DFT results

- PtAu [P4/nmm], (100) facet, 11.2 Å film: WC near-Fermi-level density of states (DOS, window half-width ≈ 0.2 eV) 0.837 states/eV per atom
- Ga3Al2NP4 [Cm], (010) surface, 3.7 Å film: HSE surface formation energy 0.62 J/m²
- L12 TiIr3 [Pm-3m], Nb substituting for Ti, 1 in 8: GGA-PBEsol ΔE_sub 0.33 eV
- Cu₄AlGa₃O₈ [C2/m]: WC theoretical band-gap energy 1.18 eV